DFT results

Q: What does HSE give for rhombohedral NiBiF$_6$ (R$\bar{3}$, no. 148)?
A: The density of states N(E) averaged over approximately E$_F$ ± 0.4 eV is 0.080 states/eV per atom and the maximum site-projected spin moment is 1.717 μB.

Task: estimate the HSE result for cubic Cr$_5$V$_3$ (Im$\bar{3}$m, no. 229).
Answer: density of states N(E) averaged over approximately E$_F$ ± 0.4 eV 0.582 states/eV per atom

Q: What does HSE06+D3(BJ) give for neutral Ta on the Nb site (TaNb) (site 2 of 2) in monoclinic MoNb$_2$TaS$_8$ (Cm, no. 8) (24 atoms per supercell)?
A: The density of states N(E) averaged over approximately E$_F$ ± 0.4 eV is 0.392 states/eV per atom.

Task: estimate the mBEEF result for Cl substituting for B in TaB (Cmcm) (25% Cl).
Answer: density of states N(E) averaged over approximately E$_F$ ± 0.4 eV 0.338 states/eV per atom